Calculated properties

[HSE06 hybrid DFT] SrPd2ZnAl in I-4m2 (remark: doubtful: it includes the strain energy of another functional's geometry): formation energy per atom = -0.7 eV per atom
[r2SCAN meta-GGA] tantalum tungsten selenide (TaWSe₄) in #51, 2D sheet, 1 layer (remark: doubtful: it includes the strain energy of another functional's geometry): formation energy per atom = -0.7 eV per atom